Computed values

Ta_6 cluster on hydroxylated α-Al2O3(0001) with 15.3 bridging OH groups per nm², lowest-energy 3D or upright configuration
functional: r2SCAN+rVV10
smallest Ta-Ta separation within the cluster: 2.48 angstrom
nearest-neighbour distance to surface O: 2.24 angstrom
net atomic charge summed over the cluster, Bader method: 0.30 e
ms of the cluster (Hirshfeld, net): 0.0 μB
cluster–substrate binding energy excluding the relaxation of the detached cluster (positive = bound): 3.31 eV

cluster of 3 Ta atoms on a WS2 monolayer, lowest-energy 3D or upright configuration
functional: r2SCAN+rVV10
smallest Ta-Ta separation within the cluster: 2.55 angstrom
nearest-neighbour distance to surface S: 2.30 angstrom
net atomic charge summed over the cluster, Bader method: 1.68 e
ms of the cluster (Hirshfeld, net): 1.1 μB
cluster–substrate binding energy excluding the relaxation of the detached cluster (positive = bound): 3.80 eV